Computed values

[HSE] FeCuC5N6O in I4mm, -1.2% biaxial strain in the (001) plane: largest spin moment on one atom = 0.787 μB, energy relative to the unstrained cell = 3.154 meV/atom, mean in-plane stress, positive in tension = -2.189 GPa
[LC-ωPBE] MgVO2 in No. 12, uniaxially strained by +2% along [100], zero transverse strain: highest zone-centre vibration of the computed cell = 571.8 cm⁻¹, largest spin moment on one atom = 2.398 μB, energy relative to the unstrained cell = 3.661 meV/atom, uniaxial stress, positive in tension = 5.971 GPa